First-principles data

At the LDA level, WS2 (P63/mmc) shows an electron band mass of 0.48 mₑ.